DFT results

| formula | space group | functional | result |
|---|---|---|---|
| Ti₄SiN₂ | Cmcm, orthorhombic | DFT-r2SCAN | Ti–N nearest-neighbor distance 2.06 angstrom; Ti–Si nearest-neighbor distance 2.48 angstrom |
| ordered HgTe₀.₂S₀.₈ | P3m1, trigonal | r²SCAN+rVV10 | Hg–S nearest-neighbor distance 2.51 angstrom; Hg–Te nearest-neighbor distance 2.77 angstrom |
| ScAg₃Y₂S₆ | C2/m, monoclinic | DFT-r2SCAN | Ag–S nearest-neighbor distance 2.41 angstrom; Sc–S nearest-neighbor distance 2.59 angstrom; Y–S nearest-neighbor distance 2.70 angstrom |
| RuIr3O8 | Immm | DFT-r2SCAN | Ru–O nearest-neighbor distance 1.95 angstrom; Ir–O nearest-neighbor distance 1.96 angstrom |
| CoAgF₃ | R3̄c, rhombohedral | r²SCAN+U | Co–F nearest-neighbor distance 2.04 angstrom; Ag–F nearest-neighbor distance 2.38 angstrom |
| VCrO₃ | R3c, rhombohedral | r²SCAN+U | Cr–O nearest-neighbor distance 1.97 angstrom; V–O nearest-neighbor distance 1.98 angstrom |
| Sb₂OSeS | C2/m, monoclinic | r²SCAN+rVV10 | Sb–O nearest-neighbor distance 2.02 angstrom; Sb–S nearest-neighbor distance 2.44 angstrom; Sb–Se nearest-neighbor distance 2.63 angstrom |
| TiF | R-3m | r²SCAN+rVV10 | Ti–F nearest-neighbor distance 2.09 angstrom |